DFT results

Q: What does r²SCAN+rVV10 give for C9H10N2O4 (space group P-1)?
A: The CB effective mass me* at 5° from the a* direction is 8.5 m_e, the electron effective mass at 12° from the normal to the ac plane is 23 m_e and the effective mass of electrons at an angle of 12° to the crystallographic c axis is 47 m_e.